{"compound": "rearranged form of amorphous HfO2 with F, then modified (added HF: 5.0 per nm²)", "system": "recoil ejection of HF from the surface, kick along the outward normal to the group HF as a whole, which has 1 F-Hf bond to the surface and whose F lies 2.49 Å below the highest atom, 1.19 nm² cell at 0 K, one trajectory after a recoil of 1.587 eV", "method": "r2SCAN molecular dynamics", "remark": "may be off, as the trajectory didn't conserve energy well; a learned potential made the glass", "ΔE_pot(t = 13.3 fs) [eV]": 0.23, "ΔE_pot(t = 28.3 fs) [eV]": 0.49, "ΔE_pot(t = 46.3 fs) [eV]": 0.70, "ΔE_pot(t = 64.3 fs) [eV]": 0.82, "ΔE_pot(t = 85.3 fs) [eV]": 0.87, "ΔE_pot(t = 109.3 fs) [eV]": 0.90}
{"compound": "P42/nmc ZrO2 with 3.12% of the anion sites occupied by N and 3.12% by Cl", "system": "stress-free, Zr32O60N2Cl2 cell", "method": "HSE", "remark": "not checked against measurements; the tetragonal cell is distorted, and is tetragonal only on average", "tr(ε∞)/3": 4.78}
{"compound": "CF3COOH adsorbed on bare monoclinic ZrO2(-111)", "system": "coverage 0.75 per nm², intact", "method": "r2SCAN+rVV10", "remark": "at best metastable, as a reacted form is lower in r2SCAN+rVV10; a bond of the surface opens", "distortion energy of the surface on adsorption [eV]": 1.55, "molecular deformation energy on adsorption [eV]": 2.25, "interaction energy (E_int) of the distorted fragments, adsorbate and surface [eV]": -5.98, "non-local dispersion part of the adsorption energy [eV]": -0.36}
{"compound": "tetragonal (P42/nmc) phase of HfO2 doped with Y on 12.5% of cation sites, with 3.12% of the O sites vacant for charge compensation", "system": "clamped to the polar phase's (001) plane at -2% biaxial strain, in its own lowest orientation, one quasi-random Hf28Y4O62 cell", "method": "r2SCAN+rVV10", "remark": "this method missed its lab check; the tetragonal cell is distorted, and is tetragonal only on average", "⟨ε^S⟩, static relative permittivity": 29.0, "out-of-plane static dielectric constant at fixed strain, with the fourfold axis along the film normal": 25.0, "smallest eigenvalue of the static εr tensor at zero strain change": 24.4, "intermediate principal static dielectric constant at constant strain": 27.3, "largest eigenvalue of the static dielectric tensor at fixed strain": 35.4}